Computed values

At the r²SCAN+SOC level, Mg₂Ba₃Sb₄ (#12) (remark: The undoped crystal's own electrons and holes change the coefficient by 10 μV/K or more up to 10²⁰ per cm³ at 300 K, up to 10²⁰ at 600 K and up to 10²⁰ at 900 K, and the second set's often at heavier doping and lower temperature too. Those values, of which some even have their sign reversed, hang on the overlap, and on giving electrons and holes the same relaxation time. r2SCAN can close a real gap. HSE06 gives these bands no gap) shows a σ/τ (undoped, best-conducting axis, 300 K) of 15 ×10¹⁸ per Ω m s, a σ/τ (undoped, best-conducting axis, 600 K) of 23 ×10¹⁸ per Ω m s, a σ/τ (undoped, best-conducting axis, 900 K) of 30 ×10¹⁸ per Ω m s, an electrical conductivity divided by relaxation time (undoped, second-best conducting axis, 300 K) of 11 ×10¹⁸ per Ω m s, an electrical conductivity divided by relaxation time (undoped, second-best conducting axis, 600 K) of 15 ×10¹⁸ per Ω m s and an electrical conductivity divided by relaxation time (undoped, second-best conducting axis, 900 K) of 19 ×10¹⁸ per Ω m s.
According to r²SCAN+SOC, GeS (#129) (remark: The undoped crystal's own electrons and holes change the coefficient by 10 μV/K or more up to 10¹⁸ per cm³ at 900 K, and the second set's often at heavier doping and lower temperature too. Those values hang on the gap, and on giving electrons and holes the same relaxation time. r2SCAN usually makes a gap too narrow. HSE06 gives these bands a gap of 1.13 eV) has a relaxation-time-normalized electrical conductivity of the undoped crystal at 600 K of 0.0042 ×10¹⁸ per Ω m s and a relaxation-time-normalized electrical conductivity of the undoped crystal at 900 K of 0.15 ×10¹⁸ per Ω m s.
At the HSE06+SOC level, ZrCuKSe₃ (#63) shows a relaxation-time-normalized electrical conductivity of the undoped crystal at 600 K of 0.00095 ×10¹⁸ per Ω m s and a relaxation-time-normalized electrical conductivity of the undoped crystal at 900 K of 0.036 ×10¹⁸ per Ω m s.
According to HSE06+SOC, BiAsSe₃ (#11) has a σ/τ (undoped, best-conducting axis, 300 K) of 0.0074 ×10¹⁸ per Ω m s, a σ/τ (undoped, best-conducting axis, 600 K) of 0.34 ×10¹⁸ per Ω m s, a σ/τ (undoped, best-conducting axis, 900 K) of 1.6 ×10¹⁸ per Ω m s, an electrical conductivity divided by relaxation time (undoped, second-best conducting axis, 300 K) of 0.0044 ×10¹⁸ per Ω m s, an electrical conductivity divided by relaxation time (undoped, second-best conducting axis, 600 K) of 0.22 ×10¹⁸ per Ω m s and an electrical conductivity divided by relaxation time (undoped, second-best conducting axis, 900 K) of 0.99 ×10¹⁸ per Ω m s.
According to HSE06+SOC, Sn₂Bi₂Se₅ (#164) has a σa/τ (undoped, 300 K) of 0.12 ×10¹⁸ per Ω m s, a σa/τ (undoped, 600 K) of 1.4 ×10¹⁸ per Ω m s, a σa/τ (undoped, 900 K) of 4.0 ×10¹⁸ per Ω m s, a c-axis electrical conductivity per relaxation time σ/τ of the undoped material at 300 K of 0.10 ×10¹⁸ per Ω m s, a c-axis electrical conductivity per relaxation time σ/τ of the undoped material at 600 K of 0.91 ×10¹⁸ per Ω m s and a c-axis electrical conductivity per relaxation time σ/τ of the undoped material at 900 K of 2.1 ×10¹⁸ per Ω m s.
According to r²SCAN+SOC, Fe2VAl (Fm-3m) (remark: The undoped crystal's own electrons and holes change the coefficient by 10 μV/K or more up to 10¹⁹ per cm³ at 300 K, up to 10²⁰ at 600 K and up to 10²⁰ at 900 K, and the second set's often at heavier doping and lower temperature too. Those values, of which some even have their sign reversed, hang on the gap, and on giving electrons and holes the same relaxation time) has a relaxation-time-normalized electrical conductivity of the undoped crystal at 300 K of 0.17 ×10¹⁸ per Ω m s, a relaxation-time-normalized electrical conductivity of the undoped crystal at 600 K of 1.9 ×10¹⁸ per Ω m s and a relaxation-time-normalized electrical conductivity of the undoped crystal at 900 K of 5.4 ×10¹⁸ per Ω m s.
According to HSE06+SOC, GeSe (#166) has a relaxation-time-normalized electrical conductivity of the undoped crystal at 300 K of 0.049 ×10¹⁸ per Ω m s, a relaxation-time-normalized electrical conductivity of the undoped crystal at 600 K of 1.0 ×10¹⁸ per Ω m s and a relaxation-time-normalized electrical conductivity of the undoped crystal at 900 K of 3.4 ×10¹⁸ per Ω m s.
According to r²SCAN+SOC, ordered Hg₀.₂Cd₀.₈Te (#160) (remark: The undoped crystal's own electrons and holes change the coefficient by 10 μV/K or more up to 10¹⁸ per cm³ at 600 K and up to 10¹⁹ at 900 K, and the second set's often at heavier doping and lower temperature too. Those values, of which some even have their sign reversed, hang on the gap, and on giving electrons and holes the same relaxation time. r2SCAN usually makes a gap too narrow. HSE06 gives these bands a gap of 0.75 eV) has a relaxation-time-normalized electrical conductivity of the undoped crystal at 300 K of 0.00037 ×10¹⁸ per Ω m s, a relaxation-time-normalized electrical conductivity of the undoped crystal at 600 K of 0.050 ×10¹⁸ per Ω m s and a relaxation-time-normalized electrical conductivity of the undoped crystal at 900 K of 0.31 ×10¹⁸ per Ω m s.
According to HSE06+SOC, TiMo2Se4S2 (P3m1) has a σa/τ (undoped, 300 K) of 1.7 ×10¹⁸ per Ω m s, a σa/τ (undoped, 600 K) of 5.6 ×10¹⁸ per Ω m s and a σa/τ (undoped, 900 K) of 10 ×10¹⁸ per Ω m s.
According to r²SCAN+SOC, FeOCl-type TiNBr (remark: The undoped crystal's own electrons and holes change the coefficient by 10 μV/K or more up to 10¹⁸ per cm³ at 900 K, and the second set's often at heavier doping and lower temperature too. Those values hang on the gap, and on giving electrons and holes the same relaxation time. r2SCAN usually makes a gap too narrow. HSE06 gives these bands a gap of 1.61 eV) has a σa/τ (undoped, 600 K) of 0.0028 ×10¹⁸ per Ω m s, a σa/τ (undoped, 900 K) of 0.073 ×10¹⁸ per Ω m s, an undoped electrical conductivity over relaxation time along the b axis at 600 K of 0.0018 ×10¹⁸ per Ω m s, an undoped electrical conductivity over relaxation time along the b axis at 900 K of 0.048 ×10¹⁸ per Ω m s, a c-axis electrical conductivity per relaxation time σ/τ of the undoped material at 600 K of 2.4e-06 ×10¹⁸ per Ω m s and a c-axis electrical conductivity per relaxation time σ/τ of the undoped material at 900 K of 0.00021 ×10¹⁸ per Ω m s.
According to HSE06+SOC, ordered Hg₀.₅Cd₀.₅Te₀.₅S₀.₅ (#160) has a relaxation-time-normalized electrical conductivity of the undoped crystal at 300 K of 0.32 ×10¹⁸ per Ω m s, a relaxation-time-normalized electrical conductivity of the undoped crystal at 600 K of 1.1 ×10¹⁸ per Ω m s and a relaxation-time-normalized electrical conductivity of the undoped crystal at 900 K of 2.1 ×10¹⁸ per Ω m s.
At the HSE06+SOC level, Ag2In2Te3S (C2) shows a σ/τ (undoped, best-conducting axis, 600 K) of 0.00038 ×10¹⁸ per Ω m s, a σ/τ (undoped, best-conducting axis, 900 K) of 0.015 ×10¹⁸ per Ω m s, an electrical conductivity divided by relaxation time (undoped, second-best conducting axis, 600 K) of 0.00029 ×10¹⁸ per Ω m s, an electrical conductivity divided by relaxation time (undoped, second-best conducting axis, 900 K) of 0.012 ×10¹⁸ per Ω m s, a σ3/τ (undoped, 600 K) of 0.00027 ×10¹⁸ per Ω m s and a σ3/τ (undoped, 900 K) of 0.011 ×10¹⁸ per Ω m s.
At the r²SCAN+SOC level, Bi₄Ba₇O (#12) (remark: The undoped crystal's own electrons and holes change the coefficient by 10 μV/K or more up to 10¹⁸ per cm³ at 600 K and up to 10¹⁹ at 900 K, and the second set's often at heavier doping and lower temperature too. Those values, of which some even have their sign reversed, hang on the gap, and on giving electrons and holes the same relaxation time. r2SCAN usually makes a gap too narrow. HSE06 gives these bands a gap of 1.09 eV) shows a relaxation-time-normalized electrical conductivity of the undoped crystal at 600 K of 0.00098 ×10¹⁸ per Ω m s and a relaxation-time-normalized electrical conductivity of the undoped crystal at 900 K of 0.031 ×10¹⁸ per Ω m s.
At the r²SCAN+SOC level, α-AuSe (remark: The undoped crystal's own electrons and holes change the coefficient by 10 μV/K or more up to 10²¹ per cm³ at 300 K, up to 10²¹ at 600 K and up to 10²¹ at 900 K, and the second set's often at heavier doping and lower temperature too. Those values, of which some even have their sign reversed, hang on the overlap, and on giving electrons and holes the same relaxation time. r2SCAN can close a real gap. HSE06 gives these bands no gap) shows a σ3/τ (undoped, 300 K) of 0.64 ×10¹⁸ per Ω m s, a σ3/τ (undoped, 600 K) of 0.70 ×10¹⁸ per Ω m s and a σ3/τ (undoped, 900 K) of 0.81 ×10¹⁸ per Ω m s.
At the r²SCAN+SOC level, CaSrSi (#62) (remark: The undoped crystal's own electrons and holes change the coefficient by 10 μV/K or more up to 10¹⁸ per cm³ at 600 K and up to 10¹⁹ at 900 K, and the second set's often at heavier doping and lower temperature too. Those values, of which some even have their sign reversed, hang on the gap, and on giving electrons and holes the same relaxation time. r2SCAN usually makes a gap too narrow. HSE06 gives these bands a gap of 0.86 eV) shows a σa/τ (undoped, 600 K) of 0.0061 ×10¹⁸ per Ω m s, a σa/τ (undoped, 900 K) of 0.096 ×10¹⁸ per Ω m s, an undoped electrical conductivity over relaxation time along the b axis at 600 K of 0.019 ×10¹⁸ per Ω m s, an undoped electrical conductivity over relaxation time along the b axis at 900 K of 0.30 ×10¹⁸ per Ω m s, a c-axis electrical conductivity per relaxation time σ/τ of the undoped material at 600 K of 0.0041 ×10¹⁸ per Ω m s and a c-axis electrical conductivity per relaxation time σ/τ of the undoped material at 900 K of 0.074 ×10¹⁸ per Ω m s.
At the HSE06+SOC level, CdGeAsP (#9) shows a σ/τ (undoped, best-conducting axis, 600 K) of 9e-05 ×10¹⁸ per Ω m s, a σ/τ (undoped, best-conducting axis, 900 K) of 0.0056 ×10¹⁸ per Ω m s, an electrical conductivity divided by relaxation time (undoped, second-best conducting axis, 600 K) of 7.1e-05 ×10¹⁸ per Ω m s, an electrical conductivity divided by relaxation time (undoped, second-best conducting axis, 900 K) of 0.0046 ×10¹⁸ per Ω m s, a σ3/τ (undoped, 600 K) of 7e-05 ×10¹⁸ per Ω m s and a σ3/τ (undoped, 900 K) of 0.0046 ×10¹⁸ per Ω m s.